{"compound": "TiTaB2", "space_group": "Amm2", "method": "r2SCAN", "absorption cross section per unit volume of a small sphere in water from 400 to 700 nm [μm²/μm³]": 13, "absorption cross section per unit volume of a small sphere in water from 700 to 1350 nm [μm²/μm³]": 5.4}
{"compound": "AgCuPdMg", "space_group": "F-43m, #216", "method": "r2SCAN", "absorption cross section per unit volume of a small sphere in water from 400 to 700 nm [μm²/μm³]": 34, "absorption cross section per unit volume of a small sphere in water from 700 to 1350 nm [μm²/μm³]": 1.5}